First-principles data

| Compound | Symmetry | Case | Functional | Remark | Highest optical phonon frequency at Γ [cm⁻¹] |
|---|---|---|---|---|---|
| C2 Si1 Ta1 | P3m1, trigonal | - | PET-OMAD-S (machine-learned potential) | without LO-TO splitting | 746 |
| Au2O3I | R-3m | - | SevenNet-0 (machine-learned potential) | without LO-TO splitting | 461 |
| Cu2 O1 Se1 | C2, monoclinic | - | PET-OMat-S (machine-learned potential) | without LO-TO splitting | 442 |
| Al2 Ge2 O5 | P-3m1, trigonal | - | rVV10 | without LO-TO splitting | 628 |
| O9 Pb3 Sn1 Ti2 | Cmmm, orthorhombic | - | MACE-MPA-0+D3(BJ) (machine-learned potential) | without LO-TO splitting | 791 |
| O4 Si1 Ti1 | Pmc21, orthorhombic | - | rigid-ion Morse (force field) | without LO-TO splitting | 1064 |
| Ag1 Al1 | Pmmn, orthorhombic | +1.2% biaxial strain in the (010) plane | PET-MAD-S 1.6 (machine-learned potential) | without LO-TO splitting | 264 |
| Mo6 Ta1 Ti1 | P4/mmm, tetragonal | - | EAM (force field) | without LO-TO splitting | 293 |
| Ga1 O3 Sc1 | R32, rhombohedral | +1.2% biaxial strain in the (0001) plane | PBE | without LO-TO splitting | 611 |
| C2 Si1 | P3m1, trigonal | -3.6% biaxial strain in the (0001) plane | CHGNet 0.3.0 (machine-learned potential) | without LO-TO splitting | 956 |
| Pb2 S1 Te1 | P4/mmm, tetragonal | - | LDA | without LO-TO splitting | 95 |
| Al4 P1 Sb3 | P-43m, cubic | -3% biaxial strain in the (001) plane, other dimensions held | PET-OMat-S+D3(BJ) (machine-learned potential) | without LO-TO splitting | 411 |